{"formula": "C19H17NS2", "sg": "P-1", "xc": "r²SCAN+rVV10", "occupation n_2p per C atom": 2.8, "VBM-referenced center of mass of the occupied C 2p partial DOS [eV]": -4.98, "occupation n_1s per H atom": 0.7, "VBM-referenced center of mass of the occupied H 1s partial DOS [eV]": -5.97, "occupation n_2p per N atom": 3.6, "VBM-referenced center of mass of the occupied N 2p partial DOS [eV]": -3.66}
{"formula": "Tl3Mg2PaTe6", "sg": "C2/m", "xc": "r²SCAN+rVV10", "occupation n_5s per Te atom": 1.7, "VBM-referenced center of mass of the occupied Te 5s partial DOS [eV]": -10.67, "occupation n_5p per Te atom": 4.6, "VBM-referenced center of mass of the occupied Te 5p partial DOS [eV]": -2.15}
{"formula": "NaIn3Cl4", "sg": "Pmn2_1", "xc": "r²SCAN+rVV10", "occupation n_5s per In atom": 1.7, "VBM-referenced center of mass of the occupied In 5s partial DOS [eV]": -3.13, "occupation n_5p per In atom": 1.0, "occupation n_3p per Cl atom": 5.5, "VBM-referenced center of mass of the occupied Cl 3p partial DOS [eV]": -3.56}
{"formula": "Sc2Ni4AlSi3", "sg": "P-4m2", "xc": "r2SCAN meta-GGA", "occupation n_3p per Si atom": 3.2, "band center ε_3p − EF of occupied Si states [eV]": -3.76}
{"formula": "Zr2ON2", "sg": "P1", "xc": "r2SCAN meta-GGA", "occupation n_4d per Zr atom": 1.9, "VBM-referenced center of mass of the occupied Zr 4d partial DOS [eV]": -3.12, "occupation n_2p per O atom": 4.9, "VBM-referenced center of mass of the occupied O 2p partial DOS [eV]": -3.88, "occupation n_2p per N atom": 4.2, "VBM-referenced center of mass of the occupied N 2p partial DOS [eV]": -2.02}
{"formula": "Na2YCuF8", "sg": "P-1", "xc": "r2SCAN meta-GGA", "occupation n_4d per Y atom": 0.9, "VBM-referenced center of mass of the occupied Y 4d partial DOS [eV]": -2.01, "occupation n_3d per Cu atom": 8.8, "VBM-referenced center of mass of the occupied Cu 3d partial DOS [eV]": -2.21, "occupation n_2p per F atom": 5.6, "VBM-referenced center of mass of the occupied F 2p partial DOS [eV]": -1.61}
{"formula": "Tl3AlS3", "sg": "P2_1/c", "xc": "r²SCAN+rVV10", "occupation n_6s per Tl atom": 1.8, "VBM-referenced center of mass of the occupied Tl 6s partial DOS [eV]": -4.26, "occupation n_6p per Tl atom": 1.0, "occupation n_3p per Al atom": 1.7, "occupation n_3p per S atom": 4.7, "VBM-referenced center of mass of the occupied S 3p partial DOS [eV]": -2.13}
{"formula": "LaYGa2O6", "sg": "Pmc21", "xc": "r2SCAN meta-GGA", "occupation n_5d per La atom": 1.1, "VBM-referenced center of mass of the occupied La 5d partial DOS [eV]": -2.32, "occupation n_4f per La atom": 0.2, "VBM-referenced center of mass of the occupied La 4f partial DOS [eV]": -1.45, "occupation n_4d per Y atom": 1.1, "VBM-referenced center of mass of the occupied Y 4d partial DOS [eV]": -2.39}
{"formula": "K6MoP4", "sg": "P6_3mc", "xc": "r²SCAN+rVV10", "occupation n_3p per K atom": 6.0, "VBM-referenced center of mass of the occupied K 3p partial DOS [eV]": -14.31, "occupation n_4d per Mo atom": 5.1, "occupation n_3p per P atom": 4.3, "VBM-referenced center of mass of the occupied P 3p partial DOS [eV]": -1.30}
{"formula": "LaGaOS2", "sg": "Pbcm", "xc": "r2SCAN meta-GGA", "occupation n_5d per La atom": 1.4, "VBM-referenced center of mass of the occupied La 5d partial DOS [eV]": -3.05, "occupation n_4f per La atom": 0.2, "VBM-referenced center of mass of the occupied La 4f partial DOS [eV]": -2.13, "occupation n_4s per Ga atom": 0.7, "VBM-referenced center of mass of the occupied Ga 4s partial DOS [eV]": -7.51}
{"formula": "tetragonal MnFeAs", "xc": "r2SCAN meta-GGA", "occupation n_4p per As atom": 4.2, "band center ε_4p − EF of occupied As states [eV]": -4.76}
{"formula": "Na2CePaS4", "sg": "P2/m", "xc": "r2SCAN meta-GGA", "occupation n_3p per S atom": 4.7, "band center ε_3p − EF of occupied S states [eV]": -4.17}
{"formula": "C16H34Cu2N8O2PtS4", "sg": "P-1", "xc": "r²SCAN+rVV10", "occupation n_5d per Pt atom": 8.8, "VBM-referenced center of mass of the occupied Pt 5d partial DOS [eV]": -2.60, "occupation n_2p per C atom": 2.8, "VBM-referenced center of mass of the occupied C 2p partial DOS [eV]": -5.73, "occupation n_2p per O atom": 5.1, "VBM-referenced center of mass of the occupied O 2p partial DOS [eV]": -3.73}
{"formula": "CrWO4", "sg": "Pc", "xc": "r²SCAN+U", "occupation n_3d per Cr atom": 4.0, "VBM-referenced center of mass of the occupied Cr 3d partial DOS [eV]": -3.56, "occupation n_5d per W atom": 3.2, "VBM-referenced center of mass of the occupied W 5d partial DOS [eV]": -5.60, "occupation n_2p per O atom": 4.9, "VBM-referenced center of mass of the occupied O 2p partial DOS [eV]": -5.12}
{"formula": "Ag3InTiS4", "sg": "P-43m", "xc": "r²SCAN+rVV10", "occupation n_4d per Ag atom": 9.8, "VBM-referenced center of mass of the occupied Ag 4d partial DOS [eV]": -3.57, "occupation n_5s per In atom": 1.8, "VBM-referenced center of mass of the occupied In 5s partial DOS [eV]": -2.75, "occupation n_5p per In atom": 0.9, "occupation n_3d per Ti atom": 2.8}
{"formula": "CsTc(PO4)2", "sg": "R-3", "xc": "r2SCAN meta-GGA", "occupation n_2p per O atom": 5.0, "band center ε_2p − EF of occupied O states [eV]": -3.81}
{"formula": "NiIr2InB", "sg": "P4/mmm", "xc": "r2SCAN meta-GGA", "occupation n_5p per In atom": 2.1, "band center ε_5p − EF of occupied In states [eV]": -4.32, "occupation n_2p per B atom": 2.6, "band center ε_2p − EF of occupied B states [eV]": -5.49}
{"formula": "Hf2MoCo", "sg": "P4/mmm", "xc": "r2SCAN meta-GGA", "occupation n_5d per Hf atom": 3.0, "band center ε_5d − EF of occupied Hf states [eV]": -2.06, "occupation n_4d per Mo atom": 5.4, "band center ε_4d − EF of occupied Mo states [eV]": -1.63, "occupation n_3d per Co atom": 7.8, "band center ε_3d − EF of occupied Co states [eV]": -2.13}
{"formula": "Ba2YbBiO6", "sg": "R-3", "xc": "r2SCAN meta-GGA", "occupation n_6s per Bi atom": 1.0, "VBM-referenced center of mass of the occupied Bi 6s partial DOS [eV]": -8.87, "occupation n_6p per Bi atom": 1.1, "VBM-referenced center of mass of the occupied Bi 6p partial DOS [eV]": -4.27, "occupation n_2p per O atom": 5.1, "VBM-referenced center of mass of the occupied O 2p partial DOS [eV]": -2.05}
{"formula": "CaMnSiO4(OH)", "sg": "P2_12_12_1", "xc": "r²SCAN+U", "occupation n_3d per Mn atom": 4.9, "VBM-referenced center of mass of the occupied Mn 3d partial DOS [eV]": -3.87, "occupation n_1s per H atom": 0.3, "VBM-referenced center of mass of the occupied H 1s partial DOS [eV]": -8.70, "occupation n_3p per Si atom": 0.9, "VBM-referenced center of mass of the occupied Si 3p partial DOS [eV]": -5.63}
{"formula": "C16H26NiO2S4", "sg": "P-1", "xc": "r²SCAN+rVV10", "occupation n_2p per O atom": 4.1, "VBM-referenced center of mass of the occupied O 2p partial DOS [eV]": -6.29, "occupation n_3p per S atom": 4.2, "VBM-referenced center of mass of the occupied S 3p partial DOS [eV]": -3.32}
{"formula": "LiLa2PtO6", "sg": "P2_1/c", "xc": "r2SCAN meta-GGA", "occupation n_2p per O atom": 4.8, "band center ε_2p − EF of occupied O states [eV]": -2.62}
{"formula": "Sr2PtSn2", "sg": "C2/m", "xc": "r2SCAN meta-GGA", "occupation n_5d per Pt atom": 9.2, "band center ε_5d − EF of occupied Pt states [eV]": -3.07, "occupation n_5s per Sn atom": 1.6, "band center ε_5s − EF of occupied Sn states [eV]": -7.19, "occupation n_5p per Sn atom": 3.4, "band center ε_5p − EF of occupied Sn states [eV]": -2.04}
{"formula": "WFeCo2", "sg": "P4/mmm", "xc": "r2SCAN meta-GGA", "occupation n_5d per W atom": 5.0, "band center ε_5d − EF of occupied W states [eV]": -3.84, "occupation n_3d per Fe atom": 6.8, "band center ε_3d − EF of occupied Fe states [eV]": -2.95, "occupation n_3d per Co atom": 7.9, "band center ε_3d − EF of occupied Co states [eV]": -2.25}